* wurtzite GaN in P63mc, Fe on Ga's site next to Ge on Ga's site, charge 0, spin 2, about C1 symmetry, nucleus: Ga with 4 N at 1.94 to 1.95 Å, 3.22 Å from the atom with the most spin: PBEsol on HSE06 geometries (remark: the isotropic part lacks core polarization) ⁶⁹Ga isotropic hyperfine coupling 9.45 MHz, dipolar hyperfine coupling T(⁶⁹Ga) (A∥ = A_iso + 2T) 0.63 MHz
* β-Ga2O3 in #12, Si replacing Ga next to Ti replacing Ga, charge +1, spin 1/2, on the Ga site with 4 O at a mean 1.84 Å and the Ga site with 6 O at a mean 2.00 Å, about Cs symmetry, nucleus: Ga with 4 O at 1.82 to 1.86 Å, 3.3 Å from the atom with the most spin, mean of 2 alike: r²SCAN on HSE06 geometries (remark: rough, as it's sensitive to the k-mesh; the isotropic part lacks core polarization; in a test radical the isotropic part was over 25% off the all-electron value) ⁶⁹Ga isotropic hyperfine coupling 47.2 MHz, dipolar hyperfine coupling T(⁶⁹Ga) (A∥ = A_iso + 2T) 1.33 MHz